With DFT-HSE06, we obtain for Ba2Sr4Ni2SO7 (space group P-1) a ΔE_f of -2.23 eV per atom.
Calculations on Cd2HgZnTe4 (space group Pm) with r2SCAN+SOC (remark: doubtful: it includes the strain energy of another functional's geometry) yield a ΔE_f of -0.46 eV per atom.
With optPBE-vdW, we obtain for MgZn3STe3 (space group Amm2) a ΔE_f of -0.62 eV per atom.
Calculations on Sr4CoCuAg2N2 (space group I4/mmm) with r2SCAN+rVV10 yield a ΔE_f of -0.41 eV per atom.
Calculations on AlIn3Sn2S2 (space group C2) with DFT (LDA) (remark: doubtful: it includes the strain energy of another functional's geometry) yield a ΔE_f of -0.25 eV per atom.
With DFT-r2SCAN, we obtain for CsCP (space group R3m) a ΔE_f of 0.39 eV per atom.
With DFT-r2SCAN, we obtain for Mg2Cd2HgTe5 (space group Imm2) a ΔE_f of -0.68 eV per atom.
With vdW-DF-C09, we obtain for Y2Si2CN6 (space group Immm) a ΔE_f of -1.04 eV per atom.
Calculations on Hf6TeSe3 (space group Amm2) with SCAN (remark: doubtful: it includes the strain energy of another functional's geometry) yield a ΔE_f of -0.91 eV per atom.
Calculations on HfNb3CN3 (space group P3m1) with WC (remark: doubtful: it includes the strain energy of another functional's geometry) yield a ΔE_f of -1.26 eV per atom.
Calculations on Ir4GeSi (space group P4mm) with DFT-HSE06 yield a ΔE_f of -0.17 eV per atom.
Calculations on SrPdAu4 (space group P-6m2) with optB86b-vdW yield a ΔE_f of -0.49 eV per atom.
Calculations on NaBHfO4 (space group I-4) with DFT-HSE06 yield a ΔE_f of -2.73 eV per atom.
With r2SCAN+SOC, we obtain for LiCu2SbS4 (space group I-42m) a ΔE_f of -0.55 eV per atom.
With DFT-PBEsol, we obtain for La3YP4 (space group Pm-3m) a ΔE_f of -1.56 eV per atom.
With rVV10, we obtain for BeAg2GeTe4 (space group I-42m) (remark: doubtful: it includes the strain energy of another functional's geometry) a ΔE_f of -0.04 eV per atom.
Calculations on Ga2Se5 (space group I4/m) with DFT-PBEsol yield a ΔE_f of -0.39 eV per atom.
With DFT-PBEsol, we obtain for Cu2HgGeS2Te2 (space group C2) a ΔE_f of -0.19 eV per atom.
Calculations on NbV2In3 (space group C2/m) with PET-OMAD-S (machine-learned potential) yield a ΔE_f of 0.17 eV per atom.
Calculations on LaPtPdAu (space group Pmmm) with TPSS yield a ΔE_f of -0.72 eV per atom.
With DFT-PBEsol, we obtain for Cu2HgSiSeS3 (space group Cm) a ΔE_f of -0.40 eV per atom.
Calculations on Mg2Pb2PAs3 (space group C2) with DFT-PBEsol yield a ΔE_f of -0.09 eV per atom.
Calculations on LaAlF6 (space group Fm-3m) with DFT-PBEsol yield a ΔE_f of -3.82 eV per atom.
Calculations on SiGe (space group P-3m1) with DFT-r2SCAN yield a ΔE_f of 0.03 eV per atom.